hybrid DFT (HSE06) predicts that nitrogen vacancy near the SiO2/GaN(1-100) interface (4.4 Å from the interface 1 plane, in GaN, coordinated to 4 Ga) (remark: one site in one model) has a net magnetic moment (spin only) in charge state +3 of 0.00 Bohr magnetons and a shortest Ga-Ga distance across the vacancy in charge state +3 of 3.88 Å.